Hf₅BN₃ (P3m1, trigonal) | DFT (PBEsol) | mean surface energy of the equilibrium shape: 1.82 J/m² | share of the equilibrium shape on its main form of face: 94 % | flatness of the equilibrium shape: 1 | elongation of the equilibrium shape: 1.05 | sphericity of the equilibrium shape: 0.83 | formation energy of a 5 nm particle: -1.205 eV per atom
OsPd₁₁Au₄Sn₁₆ (C2/m, monoclinic) | r2SCAN meta-GGA | energy of formation: -0.35 eV/atom
Co₂TiGe (Fm-3m, cubic) | r2SCAN meta-GGA | shear modulus: 99 GPa | Young's modulus: 256 GPa
Li₂CaOS (P6₃/mmc, hexagonal) | r²SCAN+rVV10 | bulk modulus: 64 GPa
Ba4CuTa3N8 (P21/c) | a learned potential, on a structure that the potential relaxed and DFT didn't | volume by a learned potential, on a structure that it relaxed and DFT didn't: 17.98 Å³ per atom | formation energy by a learned potential, on a structure that it relaxed and DFT didn't: -1.015 eV per atom | energy above rivals by a learned potential, on a structure that it relaxed and DFT didn't: 71 meV per atom
BaLa₂Si₂₈N₄₀ (P1, triclinic) | r2SCAN meta-GGA | volume: 12.0 Å³/atom
ordered TiGe₀.₅Si₁.₅ (C2, monoclinic) | r2SCAN meta-GGA | shear modulus: 114 GPa | Young's modulus: 269 GPa
ordered Cd₀.₅Zn₀.₅S (P-4m2, tetragonal) | HSE06 hybrid DFT | volume: 22.6 Å³/atom
CeUSb₂ (P-3m1, trigonal) | r2SCAN meta-GGA | computed band gap: 0.00 eV
SrSiN₂ (P2₁/c, monoclinic) | r2SCAN meta-GGA | bulk modulus: 110 GPa
Pa₂MnCo₅B₂ (P4/mbm, tetragonal) | r2SCAN meta-GGA | energy of formation: -0.27 eV/atom
BiTeOF₇ (Cc, monoclinic), start: r²SCAN | G0W0 from r²SCAN | least direct gap by G0W0 from r2SCAN: 7.51 eV | excess of the least direct gap over the band gap by G0W0 from r2SCAN: 0.15 eV
RuTeSe (P2₁3, cubic) | an optimally tuned hybrid (PBE-based) | tuned share of exact exchange at short range: 4.7 % | spread of the Wannier function that it's tuned on: 2.17 Å²
Rh₂Ir₂Cu (R-3m, rhombohedral) | r2SCAN meta-GGA | density: 16.00 g/cm³ | energy above competing phases: 51 meV/atom | cohesive energy: 5.78 eV/atom | states at Fermi level: 1.03 per eV per atom
TaMn₆Si₆ (P6/mmm, hexagonal) | r2SCAN meta-GGA | bulk modulus: 181 GPa
Nb₂Mo₂C₃ (C2/m, monoclinic), H interstitial | r2SCAN meta-GGA | binding energy of one added H atom: 0.01 eV | volume that one added H atom takes up: 0.7 Å³ | change of the cell's net moment with one H atom added: 0.00 μB